Simulation summary

According to r2SCAN, against HSE06's band edges, an interstitial aluminum atom in triclinic Hf2ON2 (space group P1, triclinic) has a deepest defect transition level, from the nearer of the VBM and CBM of 0.56 eV.
According to r2SCAN+rVV10, against HSE06's band edges, Nb on Ag's site in Ag2HgSiTe4 (space group I-42m) has a deepest defect transition level, from the nearer of the VBM and CBM of 0.05 eV.
According to r2SCAN, against HSE06's band edges, an interstitial iron atom in monoclinic In2Si2O7 (indium pyrosilicate) (space group C2/m, monoclinic) has a deepest defect transition level, from the nearer of the VBM and CBM of 1.37 eV.
At the r2SCAN, against HSE06's band edges level, an interstitial iron atom in monoclinic Ga4SnO8 (space group C2/m, monoclinic) shows a deepest defect transition level, from the nearer of the VBM and CBM of 1.22 eV.